Computed values

ilmenite-type CuVO$_3$ (R$\bar{3}$), Sr$_{V}$, on 1 of 8 sublattice sites by DFT-r2SCAN -> ΔE$_{sub}$ 1.79 eV
Pb$_4$SnS$_3$Se$_2$ (Cm), Cl$_{Se}$ (next to 6 Pb), on 1 of 6 sublattice sites by DFT-PBEsol -> ΔE$_{sub}$ -0.34 eV
ZrTiTa$_2$Si$_8$ (C2), vanadium substituting for tantalum, on 1 of 6 sublattice sites by DFT-r2SCAN -> ΔE$_{sub}$ 0.16 eV
In2GaPAs2 (P1), S substituting for P, 1 in 6 by DFT-HSE06 (remark: doubtful: it includes the strain energy of another functional's geometry) -> ΔE$_{sub}$ 0.36 eV